According to r²SCAN, NiZn2Zr6 in No. 189 has a magnetisation of 0.084 T and a spin polarisation at Fermi level of 12 %.
According to r²SCAN, La2MgNi9 in R3m has a magnetisation of 0.14 T and a spin polarisation at Fermi level of -48 %.